Simulation summary

HSE06 hybrid DFT gives interstitial Ta in GeAsSe in Pnna (remark: this charge state isn't settled) a distance from the Ta atom to its nearest neighbour, Se (charge -3) of 2.32 Å.
HSE06 hybrid DFT gives As-site Ta in monoclinic As2Se3 in P21/c (Wyckoff position 4e, coordinated by 3 Se at 2.42 Å on average) (remark: this charge state isn't settled) a distance from the Ta atom to its nearest neighbour, Se (charge -1) of 2.38 Å, a displacement of the Ta atom from the lattice site (charge -1) of 1.00 Å, a distance from the Ta atom to its nearest neighbour, Se (charge -2) of 2.50 Å and a displacement of the Ta atom from the lattice site (charge -2) of 0.89 Å.
DD-RSH-CAM predicts that interstitial Ta in gamma-InSe in R3m has a distance from the Ta atom to its nearest neighbour, Se (charge +3) of 2.67 Å, a distance from the Ta atom to its nearest neighbour, Se (charge +2) of 2.70 Å, a distance from the Ta atom to its nearest neighbour, Se (charge 0) of 2.61 Å and a distance from the Ta atom to its nearest neighbour, Se (charge -1) of 2.54 Å.
r2SCAN+rVV10 gives Ge-site Ta in orthorhombic GeSe a distance from the Ta atom to its nearest neighbour, Se (charge -1) of 2.57 Å, a displacement of the Ta atom from the lattice site (charge -1) of 0.86 Å, a distance from the Ta atom to its nearest neighbour, Ge (charge -2) of 2.55 Å and a displacement of the Ta atom from the lattice site (charge -2) of 0.90 Å.
DD-RSH-CAM predicts that Cd-site Ta in wurtzite CdSe has a distance from the Ta atom to its nearest neighbour, Se (charge +3) of 2.42 Å, a displacement of the Ta atom from the lattice site (charge +3) of 0.02 Å, a distance from the Ta atom to its nearest neighbour, Se (charge +2) of 2.48 Å and a displacement of the Ta atom from the lattice site (charge +2) of 0.02 Å.
HSE06 hybrid DFT predicts that WSe2 (2H, freestanding monolayer, 2% biaxial tension) with Ta in place of one W atom (remark: such sites, shapes and spins missed their lab check) has a distance from the Ta atom to its nearest neighbour, Se (charge -1) of 2.58 Å and a Bader charge of the Ta atom (charge -1) of 1.67 e.
r2SCAN meta-GGA predicts that a Ta interstitial in zincblende ZnSe in F-43m has a distance from the Ta atom to its nearest neighbour, Se (charge +3) of 2.70 Å, a distance from the Ta atom to its nearest neighbour, Zn (charge +2) of 2.71 Å and a distance from the Ta atom to its nearest neighbour, Zn (charge +1) of 2.51 Å.